First-principles data

At the SG4 level, substitutional Te on the Se site in Zn3S2Se [P-4m2] (sublattice concentration 1/8) (remark: doubtful: it includes the strain energy of another functional's geometry) shows a substitutional energy of 0.85 eV.
At the PET-MAD-S 1.6 (machine-learned potential) level, P substituting for S in Cu2ZnSnS4 [I-4] (1 in 16) shows a substitutional energy of 1.22 eV.
According to BEEF-vdW, substitutional Al on the In site (next to 1 N) in In4NPAs2 [Pmm2] (sublattice concentration 1/16) (remark: doubtful: it includes the strain energy of another functional's geometry) has a substitutional energy of -1.07 eV.
At the r2SCAN-L level, substitutional Ba on the La site in LaScB2O6 [R-3] (sublattice concentration 1/4) (remark: doubtful: it includes the strain energy of another functional's geometry) shows a substitutional energy of 3.96 eV.
According to vdW-DF2, substitutional Bi on the Ti site in ordered Zr0.5Ti0.5Se2 [P2/m] (sublattice concentration 1/4) (remark: doubtful: it includes the strain energy of another functional's geometry) has a substitutional energy of 2.98 eV.
At the rMS-RPBEl level, Au substituting for Pd (12-fold site) in YPd5Si [P4/mmm] (1 in 20) (remark: doubtful: it includes the strain energy of another functional's geometry) shows a substitutional energy of 0.23 eV.
At the r2SCAN+SOC level, substitutional Ge on the C site (site 3 of 7) in Hf4Nb2TiC7 [Imm2] (sublattice concentration 1/14) (remark: doubtful: it includes the strain energy of another functional's geometry) shows a substitutional energy of 3.14 eV.
At the LAK level, substitutional N on the C site in Sn2Ge3C [P3m1] (sublattice concentration 1/4) (remark: doubtful: it includes the strain energy of another functional's geometry) shows a substitutional energy of -0.71 eV.
According to hybrid DFT (HSE06), substitutional Au on the Mg site (site 1 of 3) in ordered Mg0.75Zn0.25O [Cm] (sublattice concentration 1/12) (remark: doubtful: it includes the strain energy of another functional's geometry) has a substitutional energy of 7.81 eV.
According to hybrid DFT (HSE06), I substituting for Br in NaBrF2 [P63/mmc] (1 in 8) (remark: doubtful: it includes the strain energy of another functional's geometry) has a substitutional energy of -0.34 eV.
According to DFT (r2SCAN), substitutional Te on the Se site in ordered ZnS0.75Se0.25 [P63mc] (sublattice concentration 1/6) has a substitutional energy of 0.99 eV.
At the rVV10 level, substitutional Ga on the Sn site (next to 6 S) in ordered SnS1.2Se0.8 [Cm] (sublattice concentration 1/10) (remark: doubtful: it relaxed to a cell whose proportions differ from the given one's by over 8%) shows a substitutional energy of 0.53 eV.